Computed values

1. Bi/Pt(100), single adatom at a close-packed step: transition-state theory on r2SCAN+rVV10 (remark: this method missed its lab check on barriers; the program warned about an electronic state; the prefactor is assumed, and may be tenfold off) per-path rate constant for interlayer exchange down the step at 25 °C 6.7e-12 s⁻¹, per-path rate constant for interlayer exchange down the step at 100 °C 3.4e-07 s⁻¹, per-path rate constant for interlayer exchange down the step at 250 °C 0.080 s⁻¹, per-path rate constant for interlayer exchange down the step at 400 °C 75 s⁻¹